DFT results

Q: What does r2SCAN+rVV10 give for the (001) surface of Na2O2·8H2O in C2/c (ending in OH2 (out of O2H3) over H, from the bulk band edges)?
A: The electron affinity (EA) is 0.8 eV.

Q: What does r2SCAN give for the (001) face of tetragonal magnesium chromium iridium boride (Mg$_{2}$CrIr$_{5}$B$_{2}$) in P4/mbm, #127 (5 Ir termination above Mg$_{2}$CrB$_{2}$)?
A: The vacuum work function is 4.7 eV.

Q: What does r2SCAN give for the (010) face of orthorhombic intermetallic Sr$_{2}$Cu$_{3}$ in Cmcm, #63 (Sr termination above Cu)?
A: The vacuum work function is 2.6 eV.

Q: What does r2SCAN with HSE06 band edges give for $\mathrm{S_{Zn}}$ in orthorhombic cadmium zinc sulfide (CdZnS$_{2}$) in Pmc2$_{1}$, #26 (remark: further charges may be stable)?
A: The emission bandwidth at room temperature for hole capture by a center of charge -2 is 0.37 eV.

Task: estimate the r2SCAN with HSE06 band edges result for N on C's site in SiC in P3m1 (site 1a at 0 0 0.55).
Answer: (1+/0) charge transition level below the CBM 0.05 eV
In experiments on SiC (4H, P63mc), the defect level below the conduction band is 124 meV (for N, donor, cubic-like site, photoluminescence).

Task: estimate the r2SCAN with HSE06 band edges result for $\mathrm{Mn_{Ge}}$ in cadmium germanium diphosphide chalcopyrite.
Answer: (0/1-) charge transition level above the VBM 0.66 eV, (0/1-) charge transition level below the CBM 1.01 eV, (1-/2-) charge transition level above the VBM 1.06 eV and (1-/2-) charge transition level below the CBM 0.60 eV

Q: What does HSE06 give for the (10$\bar{2}$) face of monoclinic sodium aluminum sulfide (Na$_{3}$AlS$_{3}$) in P2$_{1}$/c, #14 (Na termination above Na and 2 S, from the bulk band edges)?
A: The ionisation energy is 5.0 eV.

Q: What does r2SCAN with HSE06 band edges give for $\mathrm{C_{Sn}}$ in rutile tin(IV) oxide in P4$_{2}$/mnm, #136 (remark: further charges may be stable)?
A: The emission bandwidth at room temperature for electron capture by a center of charge +1 is 0.54 eV.

Q: What does r2SCAN give for a dilute solid solution of scandium in tetragonal CePd₂Si₂ in I4/mmm, No. 139 (remark: it replaces Ce; with a chemical potential of -2.6 eV for the replaced atom)?
A: The solution energy relative to the elemental solute is -1.93 eV.

Task: estimate the r2SCAN result for the (10$\bar{1}$0) face of trigonal Ti$_{4}$Al$_{2}$CN in P$\bar{3}$m1, #164 (Al (out of Ti$_{2}$Al) termination above 2 Ti (out of Ti$_{2}$Al) and CN).
Answer: shift of the outer Al atoms toward the vacuum, relative to the slab midplane -0.31 Å

Q: What does r2SCAN+U give for the (110) face of tetragonal AlVSbO$_{6}$ in P4$_{2}$nm, #102 (3 O termination above Al$_{2}$V$_{2}$Sb$_{2}$O$_{6}$, from the bulk band edges)?
A: The electron affinity (EA) is 5.5 eV.

Task: estimate the r2SCAN result for the $\mathrm{Sn_{Hf}}$–$\mathrm{Nb_{Hf}}$ center in monoclinic hafnium dioxide.
Answer: E$_{bind}$ ($\mathrm{Nb_{Hf}}^{1+}$ + $\mathrm{Sn_{Hf}}^{0}$ -> ($\mathrm{Nb_{Hf}}$-$\mathrm{Sn_{Hf}}$)$^{1+}$, energy released on pairing) 0.09 eV, E$_{bind}$ ($\mathrm{Nb_{Hf}}^{0}$ + $\mathrm{Sn_{Hf}}^{0}$ -> ($\mathrm{Nb_{Hf}}$-$\mathrm{Sn_{Hf}}$)$^{0}$, energy released on pairing) 0.10 eV, E$_{bind}$ ($\mathrm{Nb_{Hf}}^{0}$ + $\mathrm{Sn_{Hf}}^{2-}$ -> ($\mathrm{Nb_{Hf}}$-$\mathrm{Sn_{Hf}}$)$^{2-}$, energy released on pairing) 0.21 eV and E$_{bind}$ ($\mathrm{Nb_{Hf}}^{1-}$ + $\mathrm{Sn_{Hf}}^{2-}$ -> ($\mathrm{Nb_{Hf}}$-$\mathrm{Sn_{Hf}}$)$^{3-}$, energy released on pairing) -0.25 eV

Q: What does r2SCAN give for the (111) face of cubic barium calcium molybdenum oxide (Ba$_{2}$CaMoO$_{6}$) in Fm$\bar{3}$m, #225 (half a layer of Ca termination above Ba, from the bulk band edges)?
A: The electron affinity (EA) is 0.8 eV.

Task: estimate the r2SCAN with HSE06 band edges result for $\mathrm{O_{i}}$ in orthorhombic diarsenic pentoxide in P2$_{1}$2$_{1}$2$_{1}$, #19 (chemical potentials set by the host's decomposition products) (remark: further charges may be stable).
Answer: defect formation enthalpy with the Fermi energy at midgap 3.30 eV

Task: estimate the r2SCAN with HSE06 band edges result for $\mathrm{v_{Y}}$ in half-Heusler YPdSb.
Answer: (0/1-) charge transition level above the VBM 0.01 eV, (0/1-) charge transition level below the CBM 0.42 eV, (1-/2-) charge transition level above the VBM 0.06 eV, (1-/2-) charge transition level below the CBM 0.38 eV, (2-/3-) charge transition level above the VBM 0.13 eV and (2-/3-) charge transition level below the CBM 0.30 eV

Task: estimate the r2SCAN+rVV10 with HSE06 band edges result for Nb on Zr's site in Zr3Sn2Se8 in C2/m (site 4h at 0 0.26 0.5).
Answer: number of unpaired electrons (q = +1) 0.00, number of unpaired electrons (q = 0) 1 and number of unpaired electrons (q = -1) 2

Task: estimate the r2SCAN result for the (210) face of tetragonal niobium ruthenium boride (Nb$_{3}$Ru$_{5}$B$_{2}$) in P4/mbm, #127 (Nb termination above Nb and NbRu$_{3}$).
Answer: vacuum work function 4.4 eV

Q: What does r2SCAN with HSE06 band edges give for $\mathrm{v_{Na}}$ in monoclinic Na$_{3}$Cd$_{2}$AsO$_{6}$ in C2/m, #12 (Wyckoff site 4g, x = 0, y = 0.34, z = 0) (remark: further charges may be stable)?
A: The (0/1-) charge transition level above the VBM is 0.85 eV and the (0/1-) charge transition level below the CBM is 2.11 eV.

Task: estimate the r2SCAN with HSE06 band edges result for $\mathrm{v_{S}}$ in tetragonal zinc gallium sulfide in P$\bar{4}$2m, #111.
Answer: (2+/0) charge transition level above the VBM 1.19 eV, (2+/0) charge transition level below the CBM 1.98 eV, (0/1-) charge transition level above the VBM 2.69 eV, (0/1-) charge transition level below the CBM 0.48 eV, (1-/2-) charge transition level above the VBM 2.72 eV and (1-/2-) charge transition level below the CBM 0.46 eV

Q: What does r2SCAN+rVV10 give for a self-trapped hole in cubic Cd$_{8}$Te$_{7}$Se in F$\bar{4}$3m, #216 (remark: no self-trapped carrier was found)?
A: The energy gain of the trapped state over the delocalized state is 0.00 eV.

Q: What does HSE06 give for the (11$\bar{2}$0) face of trigonal AlGeP in P3m1, #156 (AlGeP termination above AlGeP, from the bulk band edges)?
A: The electron affinity (EA) is 3.9 eV.

Task: estimate the r2SCAN result for the (010) surface of Sr4Ca3Sn3N2 in Cmmm (ending in Sn over Sr).
Answer: vacuum work function 3.3 eV

Q: What does r2SCAN give for a neutral O vacancy in SnNb2O6 in C2/c (site 8f at 0.07 0.08 0.59, O-rich)?
A: The formation energy E$_{f}$ is 5.2 eV.

Q: What does HSE06 give for the (001) face of monoclinic Ca$_{2}$V$_{2}$O$_{7}$(O$_{2}$) in C2/c, #15 (O termination above O, from the bulk band edges)?
A: The electron affinity (EA) is 4.3 eV.